Computed values

Q: What does r²SCAN give for neutral V_Hf (site 2 of 2) in Hf3Al4C6 (R-3m, no. 166) (52-atom cell, from the pure elements) (remark: doubtful: it includes the strain energy of another functional's geometry)?
A: The E_form is 9.89 eV.